Simulation summary

With r2SCAN ΔSCF on r2SCAN+rVV10 geometries, we obtain for a surface In atom (bonded to 4 O, and to F of the adsorbate; 1.0 Å below the adsorbate-free surface's top heavy atom) beside intact adsorbed XeF2 on bare amorphous InGaZnO4 substrate (surface concentration Γ = 0.86 nm⁻²) (remark: its lab check passed, but had no case like this; one small patch, and a learned potential made the glass; at best metastable, as a reacted form is lower) a core-level In 3d5/2 binding-energy shift (relative to the substrate's own line) of -0.26 eV, an initial-state part of the In 3d5/2 shift (relative to the substrate's own line) of -0.41 eV and a final-state (screening) part of the In 3d5/2 shift (relative to the substrate's own line) of 0.15 eV.